Calculated properties

* cubic silicon carbide (F4̄3m), coherent twin boundary on (111), rotational twin, 2% biaxial compressive strain in-plane: HSE06 on r2SCAN geometries potential energy offset for electrons across the fault, cation-face side minus anion-face side 0.110 eV